With rev-vdW-DF2, we obtain for N2O on Cp-precovered Mo(110) (2.3 Cp/nm²) (A = 1.75 nm²) (remark: this method missed its lab check on clean surfaces; an adsorbed state may be short-lived; it may split as it lands) a chemisorption or physisorption energy (negative if bound) of -3.26 eV.
Calculations on the reaction Cu(CH3N(CH2)CH2CH(CH3)O)* → Cu* + CH3N(CH2)CH2CH(CH3)O* on Al/Cu-terminated θ-CuAl2(101) with optB88-vdW//rev-vdW-DF2 (remark: this method puts whole depositions too far uphill; the surface itself rearranges) yield a reaction energy E_rxn, non-interacting separate adsorbates of 0.07 eV.
With r²SCAN on HSE06 geometries, we obtain for a pair made of silicon-site vanadium and a carbon vacancy in 4H-CSi (4H polytype, charge 0, spin 1/2, on the hexagonal site of C and the hexagonal site of Si, about Cs symmetry, nucleus: Si with 3 C at 1.86 to 1.90 Å, 2.79 Å from the atom with the most spin, mean of 2 alike) a spin-up minus spin-down electron count in the atom's Voronoi cell of 0.018 electrons.
Calculations on an O atom (bonded to 1 In and 2 Ga at 1.82 to 2.21 Å) (the 3rd highest in coupling of 3 such) in amorphous indium-gallium oxide (1:5 In:Ga) (pristine, quenched model 6) with LAK on r²SCAN geometries (remark: such values missed their lab check; a learned potential made the glass) yield a ¹⁷O QCC (C_Q) of 4.01 MHz.
Calculations on interstitial Ir in wurtzite GaN (space group P63mc) (charge 0, spin 1/2, about Cs symmetry, nucleus: N with 3 Ga at 1.88 to 2.02 Å and 1 Ir at 1.99 Å, 1.99 Å from the atom with the most spin, mean of 2 alike) with DD-PBE0 on HSE06 geometries yield a ¹⁴N Fermi contact hyperfine constant of 7.11 MHz, a ¹⁴N dipolar HFCC A_dip (A∥ = A_iso + 2A_dip) of 9.89 MHz, a ¹⁴N quadrupole coupling constant e²qQ/h of -1.11 MHz and a spin-up minus spin-down electron count in the atom's Voronoi cell of 0.190 electrons.
With HSE06 on r²SCAN geometries, we obtain for an O atom (neighbours Zn at 1.97 Å (which has 4 O), In at 2.14 Å (3 O), In at 2.19 Å (6 O), In at 2.25 Å (5 O); 2.92 Å from the defect) at an O vacancy holding one H (charge 0; as H on metal; the missing O was bonded to 2 In and 2 Zn; nearest metals Zn at 1.8 Å, Zn at 2.0 Å, Ga at 3.3 Å, In at 3.3 Å and In at 3.4 Å) in low-density amorphous InGaZnO4 (5.24 g/cm³) (remark: a learned potential made the glass; it may ionize in a larger cell; this form is never the stable one in HSE06) a s-channel spin population in the atom's projector augmented-wave sphere of 0.013 electrons and a p-orbital spin population in the atom's PAW sphere of 0.093 electrons.
With r²SCAN+rVV10, we obtain for an m-HfO2 (-111) slab in vacuum (P21/c, 6 cation layers) (2×1 cell, bare, 2 La and 1 V_O per 87 Å² cell with La substituted for Hf, dopants in the middle layers) (remark: not checked against measurements) an average bond-vector distortion on doping, cation layer 1 from the surface, two-face average of 0.01 Å, an average bond-vector distortion on doping, cation layer 2 from the surface, two-face average of 0.06 Å and an average bond-vector distortion on doping, cation layer 3 from the surface, two-face average of 0.21 Å.
With HSE06 on r²SCAN geometries (VASP), we obtain for substitutional Mn on the Ga sublattice at an anti-phase boundary on (110) in AsGa (space group F-43m, no. 216) (laterally shifted from the ideal geometry, q = -1, referenced to the corresponding bulk site) (remark: not checked against measurements; the reference site may not be converged) a segregation energy at a site with 1 gallium and 3 arsenic neighbours, 0.9 Å from the fault centre of 0.521 eV and an E_seg (3.0 Å from the fault midplane, coordinated by 4 As) of -0.090 eV.